Calculated properties

When the gas-phase dissociation Hmmp → CH3OCH2C(CH3)OH + CH3 (parent molecule: 1-methoxy-2-methyl-2-propanol) is calculated with PBE0-D3(BJ)//ωB97X-D3(BJ) (remark: not checked against measurements), the bond dissociation energy at 0 K is 3.43 eV.
We ran ωB97M-V//ωB97X-D3(BJ) on the reaction WH₂F₄(g) → WH₂F₃(g) + F(g) (remark: not checked against measurements) and found that its bond dissociation energy at 0 K is 4.78 eV.
We ran r2SCAN-D4//ωB97X-D3(BJ) on the gas-phase dissociation RhCp(chd) → Rh(chd) + Cp (chd: 1,3-cyclohexadiene) (remark: not checked against measurements) and found that its bond dissociation energy at 0 K is 4.52 eV.
We ran r2SCAN-D4//ωB97X-D3(BJ) on the gas-phase dissociation n-C3F7OCH3 → n-C3F7 + OCH3 (parent molecule: heptafluoropropyl methyl ether) (remark: not checked against measurements) and found that its bond dissociation energy at 0 K is 3.91 eV.